First-principles data

ScSi (210) surface (Pnma), outermost layer Si, subsurface Sc | r2SCAN | γ_surf 1.3 J m⁻²
La3AlO (Pm-3m), (111) surface, ending in O over La3Al and, on the other side, ending in La3Al over O | r2SCAN+rVV10 | average surface energy of the two slab faces 1.23 J m⁻² | mean direction-averaged surface stress (tensile positive) 0.5 N/m
HfxNb1−xO2 (x = 0.625) (P21/c), chemically disordered alloy | r2SCAN | heat of mixing 22.5 meV per atom | regular solution parameter Ω 0.288 eV per shared site | ρ_calc 8.70 g cm⁻³ | V/V_Vegard − 1 0.7 %
BaSrO2 (R-3m), N on O's site, in the growth that favours it most | r2SCAN with HSE06 band edges | formation energy in the +3 charge state with the Fermi level at the valence band maximum -1.83 eV | formation energy in the +2 charge state with the Fermi level at the valence band maximum -1.13 eV | formation energy in the +1 charge state with the Fermi level at the valence band maximum -0.05 eV | formation energy in the 0 charge state with the Fermi level at the valence band maximum 1.29 eV | formation energy in the -1 charge state with the Fermi level at the valence band maximum 3.75 eV
AlN, P hopping between interstitial positions, wurtzite, charge state -1 | CCSD(T) embedded in RPA+ (remark: this method missed its lab check) | migration energy E_m for 3D transport 1.49 eV
akimotoite (MgSiO3) (R-3) | r2SCAN | shortest Si–O bond length 1.76 Å | shortest Mg–O bond length 1.99 Å
CrSbSe3 (P21/m) | r2SCAN+rVV10 | E_exfol 17.9 meV/Å² | exfoliation energy per atom 46 meV per atom | exfoliation energy from a more stable stacking 18.8 meV/Å²
chalcopyrite InAgS2, vacancy on the In sublattice, Δμ at the growth limit of lowest defect ΔH_f | r2SCAN with HSE06 band edges (remark: further charges may be stable) | defect formation energy E^f for a mid-gap Fermi level 2.46 eV
orthorhombic Mo3Sc2O12, Mo-on-Sc antisite, Δμ at the growth limit of lowest defect ΔH_f | r2SCAN with HSE06 band edges (remark: further charges may be stable) | formation energy in the +3 charge state with the Fermi level at the valence band maximum -6.90 eV | formation energy in the +2 charge state with the Fermi level at the valence band maximum -5.05 eV | formation energy in the +1 charge state with the Fermi level at the valence band maximum -2.58 eV | formation energy in the 0 charge state with the Fermi level at the valence band maximum 0.59 eV
Al2Ag2TeSe3 (C2), Si incorporated on the Al sublattice, Δμ at the growth limit of lowest defect ΔH_f | r2SCAN+rVV10 with HSE06 band edges (remark: further charges may be stable) | defect formation energy E^f for a mid-gap Fermi level 0.62 eV
wurtzite-derived Mg2PN3, N interstitial | DD-RSH-CAM | E(0/-) - E_VBM 2.86 eV | E_CBM - E(0/-) 3.16 eV | E(-/3-) - E_VBM 5.23 eV | E_CBM - E(-/3-) 0.79 eV
Mg2V4O9 (C2/c), (001) surface, ending in V over 3 O and V | r2SCAN | E_vac − E_F 3.7 eV
Al3GaN4 (Pm), Si incorporated on the Al sublattice, 1b site (1.0, 0.5, 0.5), under growth conditions most favorable to the defect | r2SCAN with HSE06 band edges | formation energy in the +1 charge state with the Fermi level at the valence band maximum -2.70 eV | formation energy in the 0 charge state with the Fermi level at the valence band maximum 2.18 eV
Sc3SiSe2 (10-1) surface (C2/c), outermost layer Sc, subsurface ScSiSe2 | r2SCAN | γ_surf 0.7 J m⁻²
InGeTe3 (P-31m), O incorporated on the Te sublattice, Δμ at the growth limit of lowest defect ΔH_f | r2SCAN+rVV10 with HSE06 band edges | formation energy in the +2 charge state with the Fermi level at the valence band maximum 1.60 eV | formation energy in the 0 charge state with the Fermi level at the valence band maximum 1.54 eV | formation energy in the -1 charge state with the Fermi level at the valence band maximum 2.90 eV | formation energy in the -2 charge state with the Fermi level at the valence band maximum 3.70 eV
TbRbS2 (10-14) surface (R-3m), outermost layer S, subsurface RbTb | r2SCAN+rVV10 | γ_surf 0.5 J m⁻²